DFT (r2SCAN) gives a silicon–vacancy defect pair (SiY–VY) in C-type yttrium oxide (charge -2, on the Y site with 6 O at 2.25 to 2.33 Å) a q_Bader(O) for one atom 3.6 Å from the defect center of -1.60 e, a q_Bader(O) for one atom 3.8 Å from the defect center of -1.42 e, a q_Bader(Y) for one atom 4.0 Å from the defect center of 2.19 e, a q_Bader(O) for one atom 4.3 Å from the defect center of -1.42 e, a q_Bader(O) for one atom 4.6 Å from the defect center of -1.44 e and a q_Bader(Y) for one atom 4.6 Å from the defect center of 2.19 e. DFT (r2SCAN) gives an O atom (bonded to 3 In and 1 Ga; to 2 In and 2 Ga without the defect; 3.55 Å from the defect) at an O vacancy (charge 0; the missing O was bonded to 3 Ga; nearest metals Ga at 1.6 Å, Ga at 2.0 Å, Ga at 2.1 Å, In at 3.3 Å and Ga at 3.4 Å) in amorphous oxide of In and Ga in the atomic ratio 1:2 (remark: such values missed their lab check; a learned potential made the glass; includes a lasting rearrangement of the glass) a ¹⁷O quadrupole coupling C_Q (eQV_zz/h) of 2.57 MHz and a quadrupolar asymmetry of 0.58. LAK on r2SCAN geometries predicts that an O atom (bonded to 2 In and 2 Zn; to 3 In and 1 Zn without the defect; 3.65 Å from the defect) at interstitial H (charge -1; as a hydroxyl; nearest metals In at 2.6 Å, In at 2.7 Å, In at 2.7 Å, In at 3.0 Å and In at 3.1 Å) in amorphous In-Zn oxide (In:Zn = 5:1) (remark: such values missed their lab check; a learned potential made the glass; it may ionize in a larger cell; metals trap two of the electrons, and in HSE06 such forms are almost never as stable as charge +1; includes a lasting rearrangement of the glass) has a ¹⁷O quadrupole coupling C_Q (eQV_zz/h) of 1.88 MHz. optB86b-vdW gives a 6-layer WSe2 polytype stacked AbA CaC BcB CaC AbA BcB (anion sites in capitals, lettered from the bottom) (sites lettered from the bottom, anions in capitals) (remark: not checked against measurements) a vacuum-aligned VBM (upper-side vacuum) of -5.125 eV and an E_CBM − E_vac (top side) of -4.083 eV. RPBE ΔSCF on r2SCAN+rVV10 geometries predicts that a Ti atom (in C6H18N3Ti; bonded to 3 N and H, and to 2 Si of the surface) of reacted TiCp(NMe2)3 (split into C6H18N3Ti (on Si and Ti) and C5H5 (on Ti)) on bare TiSi2 (001) substrate (C54 phase) (coverage 0.64 per nm²) (remark: its lab check passed, but had no case like this; the thin slab distorts; the surface is metastable, as it has a lower form; other products may be lower; less sure for a transition metal in a compound) has a Ti 2p3/2 core-level shift with respect to the substrate line of 1.06 eV. r2SCAN+rVV10 gives In_6 on clean GaAs(110) (lowest form found, unreacted with the surface) (remark: this method missed its lab check; a larger cell may hold a lower, longer shape; the program warned about an electronic state; the flat form isn't level) a binding energy of one atom to the rest of the adsorbed cluster, relative to an isolated adatom (positive if bound) of 0.68 eV. hybrid DFT (HSE06) predicts that a near-interfacial Ti_i defect in the SiO2-on-Si(001) structure (model #2) (1.0 Å into the Si from interface 1, bonded to 3 O + 1 Si at charge +2, bonded to 3 O + 1 Si at charge -1) (remark: one site in one model; one charge is only metastable; not converged with the cell's size; includes rebonding) has a vertical charge transition level above the Si VBM (charge +2 → +1) of -0.02 eV, a structural relaxation energy after vertical charging, q = +2 to q = +1 of 0.86 eV and a ΔQ between the relaxed geometries of charge states +2 and +1 of 8.0 amu^½ Å. HSE06 ΔSCF on r2SCAN+rVV10 geometries gives a C atom (bonded to H, 2 C and Ru; one of 7 alike) of intact adsorbed Ru(EtCp)2 on fluorinated monoclinic HfO2(001), with 7.6 bridging F per nm² (coverage 0.95 per nm²) (remark: not checked against measurements; one of several forms of this termination; the surface is metastable, as it has a lower form) a core-level C 1s binding-energy shift (relative to C bonded to H, 2 C and Ru in gaseous Ru(EtCp)2, a mean over 7 such atoms) of 0.13 eV. PBEsol on r2SCAN geometries gives P on W's site in amorphous W2C (mean over sites) (remark: not checked against measurements; a learned potential made the glass; only 2 sites gave a value; sites were chosen for an easy hop of the host's atom) a binding energy to a neighboring W vacancy (positive = attractive) of -0.77 eV. HSE06 on r2SCAN geometries gives an O atom (bonded to 1 In, 1 Ga and 2 Zn; to 1 In and 2 Zn without the defect; 2.61 Å from the defect) at interstitial H (charge -1; as H on metal; nearest metals Zn at 1.6 Å, Zn at 1.7 Å, Ga at 2.5 Å, Zn at 2.5 Å and Ga at 3.0 Å) in amorphous InGaZnO_x (In/Ga/Zn molar ratio 2/1/3) (remark: such values missed their lab check; a learned potential made the glass; usually not the lowest form at this charge) a ¹⁷O quadrupole coupling C_Q (eQV_zz/h) of -2.18 MHz. DFT (r2SCAN) gives tin-doped P6₃mc GaN with 1.39% substitution on the nitrogen sublattice (6.1×10²⁰ dopant atoms/cm³) (periodic array of neutral dopants, at the undoped r2SCAN lattice, no spin-orbit coupling) (remark: not checked against measurements) a calculated majority-spin in-gap impurity band centroid above the valence band edge of 1.19 eV, a calculated lowest energy of the dopant-induced majority-spin band in the gap, referenced to the top of the valence band of 1.10 eV, a calculated height of the majority-spin in-gap dopant band top above the VB edge of 1.25 eV, a proportion of majority-spin in-gap impurity band states occupied by electrons of 100 %, a Sn character of the majority-spin in-gap impurity band of 33 % and a contribution of the atoms neighboring Sn to the majority-spin in-gap impurity band of 22 %. r2SCAN+rVV10 predicts that SiHCl3 adsorbed at the bare (100) facet of MgO (coverage 0.71 per nm², intact) (remark: a bond of the surface opens) has a Bader charge on the adsorbate (net, positive for electron loss) of -0.12 e and a shift in the local vacuum level above the surface upon adsorption of 1.00 eV. DFT (PBEsol) gives the cadmium–vacancy pair moving on the calcium sublattice in α-calcium fluoride (path: the lowest for long-range travel, charge -2) (remark: not checked against measurements) a migration barrier of 1.99 eV. DFT (PBEsol) gives the band of the Hf-O stretch of O bonded to Hf and Si (mixed with the Si-O stretch of O bonded to Hf and Si; one mode per cell) at the reacting site after the step Hf-O-H* + SiH3(NiPr2) → Hf-O-SiH3* + HNiPr2 (earlier: HfCl4 binds at O-H and loses Cl as HCl, then H2O replaces the grafted group's Cl with OH, releasing HCl (three times)) on α-cristobalite SiO2(101) with 4.9 single silanols per nm² (1.6 nm² cell) (remark: not checked against measurements; the product may have lower forms; less sure, as it couples to atoms that were held; rough, from few k-points) an IR band intensity per simulation cell (sum over both field directions parallel to the surface) of 13 km/mol. DFT (r2SCAN) predicts that vanadium at the aluminum position in alpha-aluminum fluoride has a minimum V–F interatomic distance in charge state +1 of 1.83 Å, a vanadium displacement from the lattice site in the +1 charge state of 0.01 Å, a minimum V–F interatomic distance in charge state 0 of 1.93 Å, a vanadium displacement from the lattice site in the 0 charge state of 0.00 Å, a minimum V–F interatomic distance in charge state -1 of 2.03 Å and a vanadium displacement from the lattice site in the -1 charge state of 0.00 Å. HSE06 ΔSCF on r2SCAN+rVV10 geometries gives a surface Zn atom (bonded to 3 S, and to N of the adsorbate; level with the adsorbate-free surface's top heavy atom) beside intact adsorbed SiMe3(NMe2) on bare zinc-blende ZnS(110) (coverage 0.82 per nm²) (remark: its lab check passed, but had no case like this) a Zn 2p3/2 core-level shift with respect to the substrate line of -0.23 eV. r2SCAN+rVV10//rev-vdW-DF2 predicts that bond scission in AlH(CH3)2* to give AlH(CH3)* and CH3* on Al-terminated Al3Ti(110) with a pre-existing Cl adlayer of 10.0 atoms per nm² (1.4 nm² cell) (remark: the same calculation in rev-vdW-DF2 missed its lab check on clean surfaces' barriers; the layer has a lower arrangement that the search missed; the surface itself rearranges; may include a further rebuilding of the surface; any barrier to entering the layer is left out; only an estimate, as no saddle converged; the top lies below the separated reactants or products) has an ETS − E(gas-phase reactant) of -0.36 eV. DFT (r2SCAN) gives an O atom (bonded to 2 Ga and 2 Zn; 3.50 Å from the defect) at an O vacancy with one H 2.9 Å away (charge -1; as H on metal; the missing O was bonded to 1 Ga and 3 Zn; the metals nearest to the vacant site are Zn at 1.7 Å, Ga at 1.7 Å, Zn at 1.7 Å, Zn at 2.6 Å and Zn at 2.9 Å) in amorphous InGaZnO_x (In/Ga/Zn molar ratio 1/3/6) (remark: not checked against measurements; a learned potential made the glass; metals trap two of the electrons, and in HSE06 such forms are almost never as stable as charge +1; without the cell's charged background, about 0.2 eV higher per unit of positive charge; with the core hole its sign may differ) an O 1s BE shift (initial state only) vs. mean O BE of the defect-free film of 0.59 eV and an initial-state O 1s core-level binding energy shift relative to the same atom in the defect-free structure of -0.12 eV. r2SCAN on HSE06 geometries gives Mn on La's site in hexagonal La2O3 (P-3m1) (charge +2, spin 1, about C3v symmetry) a N↑ − N↓ summed over all La atoms of 0.02 electrons, a N↑ − N↓ summed over all Mn atoms of 1.72 electrons and a N↑ − N↓ summed over all O atoms of 0.26 electrons. RPBE//rev-vdW-DF2 gives the conversion of adsorbed N2H4 to 2 NH2 adsorbates on acac/Mo(321) at a surface ligand density of 1.8 nm⁻² (1.67 nm² cell, acac: acetylacetonate) (remark: not checked against measurements; the layer has a lower arrangement that the search missed) a ΔE_rxn (species adsorbed separately) of -3.38 eV. rev-vdW-DF2 predicts that the reaction Rh(MeCp)(chd)* → Rh(chd)* + (MeCp)* on Rh(111) precovered with 7.6 CO per nm² (1.57 nm² cell, chd: 1,3-cyclohexadiene) (remark: this method missed its lab check on clean surfaces' barriers; any barrier to entering the layer is left out; the saddle is mainly another motion than the bond's breaking) has an ETS − E(gas-phase reactant) of -1.72 eV. RPBE gives Al at the Σ5 (310)/[001] symmetric tilt GB in body-centred cubic W (one solute atom per 0.79 nm²) (remark: the same calculation in r2SCAN missed its lab check) a min E_seg vs. substitutional solute in bulk W (E_seg < 0: segregation favored) of -0.36 eV. PBE0-D4//rev-vdW-DF2 gives solid Sr(C5Me5)2(thf)2 (molecular crystal, space group C2/c, 4 formula units per primitive cell) (remark: the same calculation in rev-vdW-DF2 missed its lab check on differences between like compounds; melting and decomposition are ignored; this method overstates metal-organics' vapor pressures, on average over tenfold) a common logarithm of the equilibrium vapor pressure in Pa at 25 °C of -6.5, a common logarithm of the equilibrium vapor pressure in Pa at 225 °C of 3.6, a common logarithm of the equilibrium vapor pressure in Pa at 275 °C of 5.0, a common logarithm of the equilibrium vapor pressure in Pa at 325 °C of 6.1 and a temperature at which the vapour pressure of the solid reaches 1 Torr of 453 K. DFT (r2SCAN) predicts that an N dangling bond (backed by three Si) with S in place of the N near the interface of Si3N4 on Si(111) (5.1 Å into the amorphous Si3N4 from interface 1) (remark: one site in one model; not checked against measurements) has a passivation reaction energy (negative if exothermic) exchanging atoms with orthorhombic S8 and N2 molecules (Fermi level at mid-gap of Si) of 1.11 eV.